First-principles data

## In₈Sb₃PAs₄ [R3m, rhombohedral]
GGA-PBEsol results
ΔE_mix vs. R3m In₂PAs and R3m In₂SbAs: 9.580 meV atom⁻¹